(110)-oriented tetragonal LaPtAs surface in No. 109, 7.4 Å thick | r²SCAN | surface energy 1.02 J/m2
cubic boron nitride in No. 216, In-on-B substitution, on 1 of 27 sublattice sites | evGW0@r²SCAN | calculated widest gap near the Fermi level 5.551 eV | calculated gap between filled and empty levels 5.551 eV; vs measured: undoped BN (cubic, F-43m): band gap = 6.1 eV
hexagonal SrCuZn in No. 189 | PBEsol | volume 21.4 Å³/atom
Gd2S3-type Sc2O3 in Pnma, (100) surface, 8.4 Å film | HSE06 | electron affinity 3.00 eV